Compound & Symmetry & System & Functional & Remark & Result & experiment \\
\hline
orthorhombic BaO$_{4}$S & Pnma & - & HSE06 & - & calculated band gap 8.1 eV & - \\
ScAsS & P4/nmm & - & r2SCAN & - & density 4.62 g/cm³; energy above competing phases 59 meV/atom; cohesive energy 4.80 eV/atom; states at Fermi level 0.08 per eV per atom & - \\
TaGe & Pnma & - & r2SCAN & - & net moment 0.0 μB per atom & - \\
AgGa15Bi8P8 & C2 & - & r2SCAN+rVV10 & - & energy of formation -0.2 eV per atom & - \\
triclinic FeSb$_{3}$C$_{8}$N$_{8}$H$_{20}$F$_{24}$ & P1 & element: Fe & r2SCAN+rVV10, calibrated & - & isomer shift of ⁵⁷Fe -0.45 mm/s & - \\
rhombohedral F$_{48}$Pd$_{8}$Pt$_{7}$Ti & R-3 & - & r2SCAN0 & - & density 6.27 g/cm³; energy above competing phases 0 meV/atom & - \\
orthorhombic AgLa$_{2}$Zn$_{5}$ & Cmcm & - & r2SCAN & - & net moment 0.0 μB per atom & - \\
pyroxene-type BiGaO$_{3}$ & - & - & r2SCAN & - & density 7.80 g/cm³; energy above competing phases 16 meV/atom; cohesive energy 4.41 eV/atom & - \\
cubic N$_{8}$WZr$_{7}$(100) surface & Fm-3m & - & r2SCAN+rVV10 & - & surface energy 1.8 J/m² & - \\
Ti4GeN2 & Cmcm & interstitial P & r2SCAN & with one N atom pushed out of its site & volume that one added P atom takes up 22.7 Å³ & - \\
orthorhombic CaCl$_{3}$K & Cmcm & - & r2SCAN & - & energy of formation -2.6 eV per atom & CaCl3K (orthorhombic, Pnma): formation enthalpy = -1244.3 kJ/mol (298 K) \\
CuAuSn & F-43m & - & r2SCAN & - & net moment 0.0 μB per atom & - \\
orthorhombic Co$_{2}$MgNi$_{2}$Y & Imm2 & - & r2SCAN & - & mean energy of a set of vacancies 1.52 eV & - \\
monoclinic La$_{4}$SSb$_{3}$ & P2/c & - & r2SCAN & - & net moment 0.0 μB per atom & - \\
tetragonal O$_{4}$SmV & I4$_{1}$/amd & - & r2SCAN & - & density 5.23 g/cm³; energy above competing phases -234 meV/atom & - \\
tetragonal InS(101) surface & I4/mmm & - & r2SCAN & - & surface energy 0.3 J/m² & - \\